formula  symmetry  functional  remark  maximum zone-center phonon frequency (no LO-TO splitting) [cm^-1]
Ir4Ni  I4/m  PET-OMat-S (machine-learned potential)  without LO-TO splitting  200
Mn2AuN  R-3m  PBEsol  without LO-TO splitting  525
CsRbBr2F2  I4mm  PBEsol  without LO-TO splitting  291
Ti5InBi2  I4/mcm  SevenNet-0 (machine-learned potential)  without LO-TO splitting  315